1. AsN$_4$U$_3$ (P4/mmm): r²SCAN volumetric mass density 11.42 g/cm^3, E$_{coh}$ 6.38 eV/atom, DOS at the Fermi level 0.38 per eV per atom
2. Ca2NiWO6 (P21/c): r²SCAN volumetric mass density 6.09 g/cm^3, energy above the convex hull of competing phases -8 meV per atom, E$_{coh}$ 6.02 eV/atom
3. As$_2$CsF$_7$ (C2/m): r²SCAN volumetric mass density 3.75 g/cm^3, energy above the convex hull of competing phases 20 meV per atom, E$_{coh}$ 3.71 eV/atom
4. La$_2$Lu$_4$O$_9$ (C2/m): r²SCAN volumetric mass density 8.76 g/cm^3, E$_{coh}$ 7.13 eV/atom
5. CaI$_2$O$_8$ (P2): r²SCAN volumetric mass density 4.45 g/cm^3, energy above the convex hull of competing phases 168 meV per atom, E$_{coh}$ 3.24 eV/atom
6. AlBe$_4$Cu (F$\bar{4}$3m): r²SCAN volumetric mass density 3.70 g/cm^3, energy above the convex hull of competing phases 6 meV per atom, E$_{coh}$ 3.87 eV/atom, DOS at the Fermi level 0.12 per eV per atom
7. K2CuTaS4 (Fddd): r²SCAN volumetric mass density 3.52 g/cm^3, energy above the convex hull of competing phases -4 meV per atom, E$_{coh}$ 4.43 eV/atom
8. B$_2$CrFe$_3$ (Fmm2): PBEsol volumetric mass density 7.79 g/cm^3, DOS at the Fermi level 1.05 per eV per atom
9. Mo$_5$PSi$_2$ (I4/mcm), NM calculation: PBE volumetric mass density 8.26 g/cm^3, E$_{coh}$ 5.88 eV/atom, DOS at the Fermi level 0.88 per eV per atom
10. Sb$_2$Ti (I4/mcm): PBE volumetric mass density 7.37 g/cm^3, energy above the convex hull of competing phases -52 meV per atom, E$_{coh}$ 3.95 eV/atom, DOS at the Fermi level 0.23 per eV per atom
11. AlAuLu (P$\bar{6}$m2): r²SCAN volumetric mass density 11.04 g/cm^3, energy above the convex hull of competing phases 45 meV per atom, E$_{coh}$ 4.58 eV/atom, DOS at the Fermi level 0.32 per eV per atom
12. Cl$_6$NiV (P$\bar{3}$1m): r2SCAN+U volumetric mass density 2.67 g/cm^3, energy above the convex hull of competing phases 52 meV per atom
13. Fe$_3$NiO$_8$V$_2$ (C2/m): r²SCAN volumetric mass density 5.21 g/cm^3, energy above the convex hull of competing phases 14 meV per atom, E$_{coh}$ 5.57 eV/atom, DOS at the Fermi level 0.19 per eV per atom
14. As$_2$Pd$_6$Se$_{11}$ (P1): r²SCAN volumetric mass density 5.77 g/cm^3, E$_{coh}$ 3.35 eV/atom
15. CrFO$_4$S (I$\bar{4}$): r²SCAN volumetric mass density 3.80 g/cm^3, energy above the convex hull of competing phases 41 meV per atom, E$_{coh}$ 4.63 eV/atom
16. Be$_2$NiO$_4$ (R$\bar{3}$m): r2SCAN+rVV10 volumetric mass density 3.91 g/cm^3, energy above the convex hull of competing phases 96 meV per atom, E$_{coh}$ 5.48 eV/atom
17. NiO$_2$Rb (Pna2$_1$): r2SCAN+U volumetric mass density 4.51 g/cm^3, energy above the convex hull of competing phases 63 meV per atom
18. PdPt2I6 (P-1): r2SCAN+rVV10 volumetric mass density 7.10 g/cm^3, energy above the convex hull of competing phases 38 meV per atom, E$_{coh}$ 2.99 eV/atom
19. MoReCl7 (P21/c): r2SCAN+U+rVV10 volumetric mass density 4.09 g/cm^3, energy above the convex hull of competing phases 32 meV per atom
20. CCoN$_2$ (P6$_3$/mmc): r2SCAN+rVV10 volumetric mass density 4.09 g/cm^3, energy above the convex hull of competing phases 91 meV per atom, E$_{coh}$ 5.51 eV/atom
21. Fe$_5$O$_9$Tl$_2$ (P$\bar{3}$m1): r²SCAN volumetric mass density 6.41 g/cm^3, E$_{coh}$ 4.78 eV/atom, DOS at the Fermi level 0.164 per eV per atom
22. CsCdAs (P4/nmm): PBE volumetric mass density 5.31 g/cm^3, E$_{coh}$ 1.89 eV/atom
23. NaNiSn (Pnma): r²SCAN volumetric mass density 5.75 g/cm^3, E$_{coh}$ 3.13 eV/atom, DOS at the Fermi level 0.389 per eV per atom
24. F$_2$SrZn$_2$ (P$\bar{3}$m1): r²SCAN volumetric mass density 4.62 g/cm^3, energy above the convex hull of competing phases 386 meV per atom, E$_{coh}$ 3.46 eV/atom, DOS at the Fermi level 0.17 per eV per atom